We ran r2SCAN on monoclinic MgIn₂ (space group C2/m, no. 12) and found that its distance between the nearest magnesium and indium atoms is 3.08 Å.